Simulation summary

K0.5Na0.5SbO3/KNbO3 on SrTiO3(001) / a dielectric-dependent hybrid+SOC (remark: this method failed a lab check: barrier for electrons) / electron barrier from the first layer into the second layer 0.997 eV
interface of GaAs with AlAsP (P content 25%) on a (001) GaAs₀.₈₇₅P₀.₁₂₅ substrate / HSE06+SOC / electron barrier from the first layer into the second layer -0.0595 eV / hole barrier from the first layer into the second layer 0.709 eV / calculated Eg(first layer) 1.34 eV / calculated Eg(second layer) 1.98 eV
interface of GaSb with In₀.₂₅Al₀.₇₅As₀.₅₆₂₅Sb₀.₄₃₇₅ on a (001) GaSb substrate / HSE06+SOC / electron barrier from the first layer into the second layer 0.188 eV / hole barrier from the first layer into the second layer 0.545 eV / calculated Eg(first layer) 0.589 eV / calculated Eg(second layer) 1.32 eV
interface of SrZrO₃ with KNbO₃ on a (001) SrZrO₃ substrate / a dielectric-dependent hybrid+SOC (remark: this method failed a lab check: barrier for electrons) / electron barrier from the first layer into the second layer -2.45 eV
interface of InAlAs (In content 12.5%) with InAlP (In content 50%) on a (110) GaAs substrate / HSE06+SOC / electron barrier from the first layer into the second layer 0.000240 eV / hole barrier from the first layer into the second layer 0.354 eV / calculated Eg(first layer) 1.81 eV / calculated Eg(second layer) 2.17 eV
interface of β-AlGaO₃ with β-Ga₂O₃ on a (2̄01) β-Ga₂O₃ substrate / a dielectric-dependent hybrid+SOC / electron barrier from the first layer into the second layer -0.850 eV / calculated Eg(first layer) 6.05 eV / calculated Eg(second layer) 5.05 eV
interface of SiGe (Ge content 37.5%) with SiSn (Sn content 9.375%) on a (001) Si₀.₈₇₅Sn₀.₁₂₅ substrate / HSE06+SOC / electron barrier from the first layer into the second layer -0.127 eV / hole barrier from the first layer into the second layer 0.0539 eV / calculated Eg(first layer) 0.847 eV / calculated Eg(second layer) 0.774 eV
interface of In₀.₆₈₇₅Ga₀.₃₁₂₅As₀.₅₆₂₅Sb₀.₄₃₇₅ with AlGaSb (Al content 18.75%) on a (001) InP₀.₅Sb₀.₅ substrate / HSE06+SOC / electron barrier from the first layer into the second layer 0.690 eV / hole barrier from the first layer into the second layer -0.159 eV / calculated Eg(first layer) 0.0742 eV / calculated Eg(second layer) 0.606 eV
interface of AlGaP (Al content 12.5%) with GaAsP (P content 56.25%) on a (001) GaP substrate / HSE06+SOC / electron barrier from the first layer into the second layer 0.0493 eV / hole barrier from the first layer into the second layer -0.428 eV / calculated Eg(first layer) 2.23 eV / calculated Eg(second layer) 1.85 eV
interface of BaZr₀.₅Ti₀.₅O₃ with PbHfO₃ on a (001) BaZrO₃ substrate / a dielectric-dependent hybrid+SOC (remark: this method failed a lab check: barrier for electrons) / electron barrier from the first layer into the second layer -0.311 eV
interface of GaSb with Hg₀.₀₆₂₅Zn₀.₁₂₅Cd₀.₈₁₂₅Se on a (110) GaSb substrate / HSE06+SOC (remark: this method failed a lab check: barrier for electrons) / electron barrier from the first layer into the second layer -0.706 eV
In0.5625Ga0.4375As/In0.75Al0.25As0.9375P0.0625 on In0.625Al0.375As(001) / HSE06+SOC / electron barrier from the first layer into the second layer 0.240 eV / hole barrier from the first layer into the second layer 0.144 eV / calculated Eg(first layer) 0.540 eV / calculated Eg(second layer) 0.924 eV